Simulation summary

According to rMS-RPBEl, a (100)-oriented Hg2ZnS3 surface (space group Cmc21, orthorhombic) (6.0-Å-thick slab) (remark: doubtful: it includes the strain energy of another functional's geometry) has a surface energy of 0.07 J/m².
At the r2SCAN level, the (100) surface of Sr4Bi2O (space group I4mm) (12.4 Å film) shows a surface energy of 0.77 J/m².
According to HSEsol, a (010)-oriented Mg2PtPd3 surface (space group Cmmm, orthorhombic) (6.1-Å-thick slab) (remark: doubtful: it includes the strain energy of another functional's geometry) has a surface energy of 1.49 J/m².
According to r2SCAN, a (110)-oriented Nb8V2Mo surface (space group C2/m, monoclinic) (8.7-Å-thick slab) has a surface energy of 2.56 J/m².
According to PBEsol, a (100)-oriented ZrAgAl surface (space group I4mm, tetragonal) (10.6-Å-thick slab) has a surface energy of 1.90 J/m².
According to mBEEF, a (110)-oriented MgHN surface (space group Ama2, orthorhombic) (5.3-Å-thick slab) has a surface energy of 1.00 J/m².
According to EAM (force field), a (0001)-oriented MgAg3 surface (space group P63/mmc, hexagonal) (9.5-Å-thick slab) has a surface energy of 0.77 J/m².
According to MEAM (force field), a (0001)-oriented Ca3Mg4 surface (space group P63/m, hexagonal) (8.2-Å-thick slab) has a surface energy of 0.46 J/m².
According to r2SCAN, a (110)-oriented MgC2 surface (space group P42/mnm, tetragonal) (8.3-Å-thick slab) has a surface energy of 0.80 J/m².
According to PBEsol, a (100)-oriented GdPd2Si surface (space group Pnma, orthorhombic) (3.7-Å-thick slab) has a surface energy of 1.62 J/m².
According to SevenNet-l3i5 (machine-learned potential), a (0001)-oriented Fe3Ir surface (space group R-3m, rhombohedral) (4.3-Å-thick slab) has a surface energy of 1.69 J/m².
According to LDA, a (010)-oriented KCNSe surface (space group P21/c, monoclinic) (7.5-Å-thick slab) (remark: doubtful: it includes the strain energy of another functional's geometry) has a surface energy of 0.15 J/m².